First-principles data

Formula, Symmetry, System, Theory, Remark, Net magnetic moment [μB/atom]
rhombohedral La2CdMoO6, "R-3, #148", -2% biaxial strain in the (0001) plane, GGA-PBEsol, -, 0.20
orthorhombic SrNiGeO4, "Pnma, #62", -, r²SCAN, -, 0.00
orthorhombic ordered Mn2In0.5Al0.5B2, "Cmmm, #65", +2.25% shear strain between [001] and [100], r²SCAN, -, 0.61
hexagonal IrCo, "P63/mmc, #194", "+3.6% biaxial strain in the (0001) plane, other dimensions held", GGA-PBE, not the ground state, 1.05
Sr2CrSnO6, Fm-3m, -, LDA, -, 0.20
orthorhombic Na2ZnFeF7, "Ima2, #46", -, PBE+U, -, 0.00
Fe2PtPdNi4, Pmmm, -, GGA-PBE, -, 1.17
orthorhombic MnTe, "Cmcm, #63", -, rVV10, -, 0.00